First-principles data

With LAK on r²SCAN geometries, we obtain for an O atom (bonded to 2 In and 1 Ga; 2.73 Å from the defect) at an O vacancy holding one H (charge -1; as H on metal; the missing O was bonded to 1 In, 2 Ga and 1 Zn; nearest metals Ga at 1.8 Å, Ga at 2.1 Å, In at 2.3 Å, Zn at 2.4 Å and In at 3.7 Å) in am-InGaZnO4 (remark: such values missed their lab check; a learned potential made the glass; metals trap two of the electrons, and in HSE06 such forms are almost never as stable as charge +1) a NQCC C_Q for ¹⁷O of 4.38 MHz. With r²SCAN+rVV10, we obtain for the reaction NH3(g) → NH2* + H* (dissociative adsorption) at two neighbouring top atoms (bare Si and bare Si) on 4H-polytype SiC(0001) otherwise covered by H (in-plane supercell area 0.98 nm²) a N-Si internuclear distance across the new bond in the optimized product structure of 1.71 Å and a H-Si internuclear distance across the new bond in the optimized product structure of 1.49 Å. Calculations on monoclinic (P21/c) HfO2 with Mg on 6.25% of the cation sites and compensating vacancies on 3.12% of the O sites (clamped to the polar phase's (111) plane at +2% biaxial strain, in its own lowest orientation, one quasi-random Hf30Mg2O62 cell) with DFT-LDA (remark: not checked against measurements) yield a short lattice constant of the pseudocubic cell of 4.895 Å, an intermediate pseudocubic lattice parameter of 5.061 Å and a largest pseudocubic lattice parameter of 5.237 Å. With PBEsol on rescaled RPBE geometries, we obtain for the N–vacancy complex in Ni (#225) (ferromagnetic, N coordinated by 5 Ni, including the vacancy formation energy, referenced to NH3 with H2 released) (remark: not checked against measurements) a heat of solution without zero-point correction of 2.87 eV and an energy of solution E_sol corrected for zero-point vibrations using RPBE frequencies of 2.46 eV. Calculations on CH2CHOH(ads) → CH2COH(ads) + H(ads) on the Rh(111) surface with optB88-vdW//rev-vdW-DF2 (remark: not checked against measurements) yield a surface reaction energy ΔE, each adsorbate in its own cell of -0.17 eV. With DD-r²SCAN, we obtain for a substitutional Re impurity at the Si site in beta-Si3N4 (total magnetization (μB): 0 for q = -1, 1 for q = -2, metastable minimum for q = -1) (remark: one charge is never the lowest (negative U)) a charge-state transition level (2-/-) referenced to the VBM of 3.03 eV and a charge-state transition level (2-/-) under the CBM of 3.92 eV. Calculations on a C atom (bonded to H and 2 C; one of 5 alike) of intact adsorbed MgCp2 on pristine AlN (10-10) facet (surface coverage 1.08 nm⁻²) with r²SCAN on r²SCAN+rVV10 geometries (remark: partly dissociated, with a bond stretched by over 18%) yield a ground-state q_Bader(C) of -0.17 e, a C Bader charge (core-hole state, incl. hole charge) of -1.25 e, a change in adsorbate Bader electron population from the ground state to the core-hole state (overestimates electron transfer) of 0.19 and a highest minus lowest initial-state C 1s core-level shift (CLS) among like atoms of 0.46 eV. With r²SCAN+rVV10//rev-vdW-DF2, we obtain for CH3CH2CH2CH2(ads) → CH3CH2CHCH2(ads) + H(ads) on the Ir(211) surface (remark: not checked against measurements) a surface reaction energy ΔE, each adsorbate in its own cell of -0.88 eV. Calculations on a substitutional Fe impurity at the Cd site in hexagonal CdS with r²SCAN+rVV10 with HSE06 band edges (remark: less sure for a partly filled d or f shell; this method missed its lab check) yield a charge-state transition level (0/+) referenced to the VBM of 1.17 eV and a charge-state transition level (0/+) under the CBM of 1.06 eV. With DD-PBE0, we obtain for V_O defect in amorphous Ga-Zn oxide, Ga/Zn = 1/2 (EF at CBM, ½O2 as reference state, 156-atom structure no. 3) (remark: a learned potential made the glass; not checked against measurements; corrected for the glass's own relaxation) a sum of the lowest formation energy and the long-range migration barrier, charge +2 of 5.67 eV. With r²SCAN+rVV10, we obtain for the reaction O-H* + O-SiPh(OMe)2* → (O)2SiPh(OMe)* + MeOH (later ligand exchange; following O-H* + SiPh(OMe)3 → O-SiPh(OMe)2* + MeOH; the grafted Si is bonded to one O of the surface) on a-SiO2 surface, OH coverage 4.1 nm⁻² (in-plane supercell area 1.45 nm²) (remark: not checked against measurements; one patch of a glass that a learned potential made) an energy of reaction to the separated products, best of the sites examined of 0.79 eV. With optB88-vdW//r²SCAN+rVV10, we obtain for the reaction CF3COOH → O2CCF3* + H* on bare Ru(0001) surface (in-plane cell area 1.01 nm²) (remark: not checked against measurements) an energy of the adsorbed products relative to the separated reactants, with surface annealing of -1.97 eV. With HSE, we obtain for a Ga-on-N antisite in wurtzite GaN (charge -1, spin 1/2, about Cs symmetry, nucleus: Ga with 3 N at 1.93 to 1.96 Å and 1 Ga at 2.26 Å, 2.26 Å from the atom with the most spin) (remark: the isotropic part lacks core polarization) a Fermi contact term for ⁶⁹Ga of 693 MHz and a Ga-69 dipolar hyperfine constant A_dip (A∥ = A_iso + 2A_dip) of 61.9 MHz. Calculations on the reaction Si-N + H2O → Si-OH + H-N of one molecule with one Si-N bond in hydrogenated amorphous silicon nitride (SiN:H) with 20% H (modelled as Si44N62H26) (at the bond with the lowest transition state found) with r²SCAN on r²SCAN+rVV10 geometries (remark: barely checked against measurements; the glass is a bond-switching model; probably about 0.2 eV too low, to judge by coupled cluster on molecules) yield an Ea (from the molecule's lowest state next to the bond) of 0.64 eV. Calculations on o-HfO2 (Pca2₁, polar) ((001)-oriented film, -3% biaxial strain) with GGA-PBEsol (remark: not checked against measurements) yield an a of 5.071 Å, a b of 4.867 Å and a unit-cell parameter c of 5.149 Å. Calculations on dissociation of adsorbed SiCl2F2 into SiCl2F* and F* on Si-terminated TaSi2(10-12) with harmonic transition-state theory on rev-vdW-DF2 (remark: this method missed its lab check on barriers; the saddle is mainly another motion than the bond's breaking) yield a log10 k_fwd (s⁻¹) at 200 °C of 4.7, a log10 k_fwd (s⁻¹) at 300 °C of 5.9, a log10 k_fwd (s⁻¹) at 400 °C of 6.8, a log10 of the backward rate constant in site⁻¹ s⁻¹ at 300 °C and unit coverages of 2.5 and a log10 of the probability of reaction per surface impingement from the gas at 300 °C of -7.6. With r²SCAN, we obtain for Ag at the Cu(111)/Al-terminated wurtzite AlN(0001) coincidence interface (Γ = 1/0.72 atoms/nm², 13:9 interface supercell, twisted by 13.9°, AlN lattice strained -2.2% and -2.2%) (remark: this method missed its lab check; an idealized interface, with no sites tried inside the AlN; the conductor would break within itself first; includes a transfer of charge that parted faces wouldn't have) a change in Griffith work of interfacial separation per solute atom (Rice-Wang, negative if embrittling), solute on the AlN fracture surface of -0.36 eV and a change in work of separation per unit area, solute on the AlN fracture surface of -0.08 J/m^2. Calculations on a substitutional Ge impurity at the Al site in ScAl3 (#221) with RPBE + defect scattering theory (remark: not checked against measurements) yield a residual resistivity increase per at.% of defects, dilute limit of 1.84 μΩ cm per at.%. With r²SCAN, we obtain for monoclinic (P21/c) Hf0.5Zr0.5O2 with Gd on 6.25% and Ge on 3.12% of cation sites and compensating vacancies on 1.56% of O sites (cell and ions relaxed to zero stress, single Zr15Hf14Gd2GeO63 SQS cell) (remark: not checked against measurements; 4f levels left out) a calculated band-gap energy (counting any defect levels) of 4.21 eV. Calculations on Ga3Ni5 (#65) (in the setting with a < b) with RPBE + Boltzmann transport (remark: the same calculation in r2SCAN missed its lab check) yield a ρa(673 K), phonon-limited of 34.2 μΩ cm, a phonon-limited electrical resistivity along b at 673 K of 46.8 μΩ cm, a c-axis phonon-limited resistivity at 673 K of 37.6 μΩ cm and a phonon-limited electrical resistivity at 673 K, averaged over directions of 38.8 μΩ cm. Calculations on SnAuLi (#194) (r2SCAN-relaxed structure) with GGA-PBEsol yield a specific Sharvin conductance, (0001) plane of 0.648 ×10¹⁵ S/m², a specific Sharvin conductance, (10-10) plane of 0.484 ×10¹⁵ S/m², a specific Sharvin conductance, (11-20) plane of 0.484 ×10¹⁵ S/m² and a specific Sharvin conductance, (10-11) plane of 0.579 ×10¹⁵ S/m². Calculations on polar orthorhombic (Pca21) Hf0.5Zr0.5O2 with Be on 3.12% of the cation sites and compensating vacancies on 1.56% of the O sites ((111) film at -2% biaxial strain, one quasi-random Zr16Hf15BeO63 cell) with r²SCAN (remark: not checked against measurements) yield an a of 5.224 Å, a b of 5.013 Å and a unit-cell parameter c of 5.055 Å. Calculations on interstitial O in amorphous In-Ga-Zn-O with an In:Ga:Zn atomic ratio of 4:1:1 (at a site where it rests at charge 0 as a peroxide ion, with O bonded to In at 2.12 Å, Ga at 2.18 Å, and O bonded to Zn at 1.97 Å, In at 2.12 Å) with HSE (remark: a learned potential made the glass; not checked against measurements, and a related check on crystals missed; a single hole may be bound too weakly; one site in one model; includes a lasting rearrangement of the glass; a lower form of another sort isn't counted) yield a correlation energy U of -0.70 eV. Calculations on an Ti-terminated rock-salt TiN(111) barrier layer of 7 atomic planes between fcc Al(111) leads (listed from the bottom up, strained by up to 3.7%, close-packed rows parallel, the two leads twinned) with r²SCAN (remark: an idealized interface) yield a d_int (lower Al to TiN) of 2.24 Å, a shortest Al-N distance across the bottom TiN/Al interface of 3.81 Å and a shortest Al-Ti distance across the bottom TiN/Al interface of 2.79 Å.